Simulation summary

When Mg2CuCd2P3 [Imm2, No. 44] is calculated with DFT (r2SCAN), the net spin moment is 0.00 μB/atom. When TaH [P6_3mc, No. 186] is calculated with DFT (r2SCAN), the cell volume per atom is 10.7 Å^3/atom. We ran DFT (r2SCAN) on RaAg2S2 [P-3m1] and found that its cell volume per atom is 25.2 Å^3/atom. We ran r2SCAN+rVV10 on BaAu2S8O28 [C2] and found that its calculated E_g is 2.33 eV. We ran a relaxation time of 10 fs in r2SCAN on Cu3VO4 [I-42m, No. 121] (temperature: 900, doping: 19) and found that its (S²σ)_max for electron doping (CRTA, τ = 10 fs, T = 900 K) is 15.6 μW/(cm K²) and its peak thermoelectric power factor (PF) for holes at 900 K with a constant relaxation time of 10 fs is 29.9 μW/(cm K²). We ran r2SCAN+rVV10 on KNaTeS2 [Cmc2_1, No. 36] (remark: without LO-TO splitting) and found that its highest Γ-point phonon frequency is 332 cm^-1. When LaTlPb2 [P4/mmm, No. 123] is calculated with linear response in r2SCAN, the electron-phonon coupling constant λ is 0.40. We ran r2SCAN+rVV10 on Cs2AgCl4 [I4/mmm] and found that its cell volume per atom is 31.4 Å^3/atom. We ran DFT-PBEsol on antiperovskite Sm3SnC and found that its cell volume per atom is 24.4 Å^3/atom. When K2IrSe6 [R-3, No. 148] is calculated with r2SCAN+rVV10, for the best-conducting or the mean polarisation, the ħω at interband Im ε = 1 (best-conducting or mean polarization) is 0.31 eV. When BiSbI2 [C2/m] (temperature: 600, bands: hse06, doping: 20) is calculated with Boltzmann transport at a constant relaxation time (r2SCAN's bands fitted to HSE06's, with spin-orbit coupling), the constant-relaxation-time thermoelectric power for 10²⁰ holes/cm³ at 600 K is 165 uV/K, the hole conductivity effective mass m*_c (p = 10²⁰ cm⁻³, T = 600 K) is 0.88 m_0, the N_v*K* for holes (p = 10²⁰ cm⁻³, T = 600 K) is 0.8, the peak thermoelectric power factor (PF) for holes at 600 K with a constant relaxation time of 10 fs is 8.8 μW/(cm K²), the best-axis power factor S²σ at optimal hole doping at 600 K for a relaxation time of 10 fs is 16.1 μW/(cm K²) and the peak σS² along the most favourable axis relative to σS² along the least favourable axis at equal p-type doping (600 K) is 5.2. When BaAl2TeBr6 [P1, No. 1] is calculated with r2SCAN, of the electrons alone, at long wavelengths, the refractive index is 1.811 and the Δn is 0.056.